Simulation summary

With rev-vdW-DF2//r2SCAN+rVV10, we obtain for the reaction Ru(dmbd)(CO)3 → Ru(CO)3* + dmbd* (Ru(dmbd)(CO)3 = tricarbonyl(2,3-dimethylbutadiene)ruthenium) on bare cobalt(0001) (slab cell with a surface area of 0.84 nm²) (remark: not checked against measurements) a reaction energy (from the separated reactants to the adsorbed products) of -2.63 eV.
With r2SCAN+rVV10//rev-vdW-DF2, we obtain for the reaction TaF3* → TaF2* + F* on Si-terminated TaSi2(10-12) (remark: this method puts whole depositions too far uphill) a reaction energy (each species adsorbed separately) of -0.12 eV.
With RPBE//rev-vdW-DF2, we obtain for the reaction CCHCHCHCHC* + O* → CCHCHCCHC* + OH* on the Ru(0001) surface (remark: not checked against measurements) a reaction energy (each species adsorbed separately) of 0.48 eV.
Calculations on the dissociation of adsorbed Mo(OH) into adsorbed MoO and H on Mo/N-terminated β-Mo2N(001) with r2SCAN+rVV10//rev-vdW-DF2 (remark: this method puts whole depositions too far uphill) yield a reaction energy (each species adsorbed separately) of -0.37 eV.
With r2SCAN+rVV10, we obtain for the reaction O-H* + MoO2Cl2 → O-MoO2Cl* + HCl at a full inhibitor layer of butanal (bound by butanal + H* → C4H9O*; 3.0 per nm²) on hydroxylated ZrO2(-111) in the monoclinic phase, with 4.5 bridging OH/nm² (slab cell with a surface area of 1.33 nm²) (remark: not checked against measurements; other bonds change too) a reaction energy (from the separated reactants to the separated products) of -0.93 eV.
Calculations on the reaction Ru(tmm)(CO)3 → Ru(tmm)(CO)2* + CO (Ru(tmm)(CO)3 = tricarbonyl(trimethylenemethane)ruthenium) at a full inhibitor layer of trichloro(propyl)silane (bound by Si(nPr)Cl3 + H* → SiC3H7Cl2* + HCl; 2.6 per nm²), less one molecule per cell, on amorphous Si3N4 with 4.3 NH2 and 4.3 NH per 100 Å² of surface (slab cell with a surface area of 1.16 nm²) with optB88-vdW//r2SCAN+rVV10 (remark: not checked against measurements; its edge-sharing tetrahedra may be unusually reactive; one patch of a glass that a learned potential made; the slab has a lower form) yield a reaction energy (from the separated reactants to the adsorbed products) of 1.14 eV and a reaction energy (from the separated reactants to the separated products) of 1.32 eV.
Calculations on the dissociation of SiBrCl2* into SiBrCl* and Cl* on the Si-terminated TiSi(210) surface (lattice parameters b < c < a) with rev-vdW-DF2 (remark: not checked against measurements) yield a reaction energy (each species adsorbed separately) of -0.15 eV.
Calculations on the elementary step C2H5* → CH3CH* + H* on Si-terminated MoSi2(10-11) (hexagonal phase) with r2SCAN+rVV10//rev-vdW-DF2 (remark: not checked against measurements) yield a reaction energy (each species adsorbed separately) of -0.14 eV.
With rev-vdW-DF2, we obtain for the surface reaction Ti(C2H5)F3* + H* → TiF3* + C2H6* on the Al-terminated Al3Ti(110) surface (remark: this method puts whole depositions too far uphill) a reaction energy (each species adsorbed separately) of 0.07 eV.
Calculations on the elementary reaction Ta(NH2)I5* + H* → Ta(NH2)I4* + HI* on ε-TaN(10-11) with N termination with r2SCAN+rVV10//rev-vdW-DF2 (remark: this method puts whole depositions too far uphill) yield a reaction energy (each species adsorbed separately) of -1.05 eV.
Calculations on the surface reaction CH3CH2CHC_ads → CH3CHCHC_ads + H_ads on single-crystal W(110) with optB88-vdW//rev-vdW-DF2 (remark: not checked against measurements) yield a reaction energy (each species adsorbed separately) of -0.46 eV.
Calculations on the reaction O-H* + Hf(OtBu)4 → O-Hf(OtBu)3* + tBuOH (Hf(OtBu)4 = tetrakis(tert-butoxo)hafnium) at a full inhibitor layer of trimethoxy(propyl)silane (bound by Si(nPr)(OMe)3 + H* → SiC5H13O2* + CH4O; 2.5 per nm²), less one molecule per cell, on amorphous HfO2 with 6.7 OH per nm² (1.19 nm² cell) with ωB97M-V//r2SCAN+rVV10 (remark: not checked against measurements; one patch of a glass that a learned potential made) yield a reaction energy (from the separated reactants to the adsorbed products) of -0.88 eV and a reaction energy (from the separated reactants to the separated products) of -0.06 eV.
Calculations on the reaction O-H* + HfCl4 → O-HfCl3* + HCl (first ligand exchange) on hydroxylated cubic bixbyite Y2O3(111) with 3.1 bridging OH groups per nm² (lateral cell area of 1.94 nm²) with r2SCAN+rVV10 (remark: not checked against measurements; other bonds change too) yield a reaction energy (from the separated reactants to the separated products) of -1.67 eV, a reaction energy (from the separated reactants to the adsorbed products, before desorption) of -2.15 eV and a desorption energy of the gaseous product of 0.48 eV.
With rev-vdW-DF2//r2SCAN+rVV10, we obtain for the etch step Cl2(g) → Cl (on 1 O and 2 Sr) + Cl (on 2 Sr) (Cl2 breaking its Cl-Cl bond) on bare (001) face of tetragonal-phase SrTiO3, terminated by a SrO plane (A = 1.21 nm² per surface cell) (remark: not checked against measurements) a reaction energy (from the separated reactants to the product) of -1.97 eV.
Calculations on the reaction CHC(O)O* + O* → CC(O)O* + OH* on the Mo(321) surface with r2SCAN+rVV10//rev-vdW-DF2 (remark: not checked against measurements) yield a reaction energy (each species adsorbed separately) of 0.26 eV.
With optB88-vdW//rev-vdW-DF2, we obtain for SiHOC(CH3)(CHC(CH3)(O))* → SiOC(CH3)(CHC(CH3)(O))* + H* on Ir(111) (remark: not checked against measurements) a reaction energy (each species adsorbed separately) of 0.07 eV.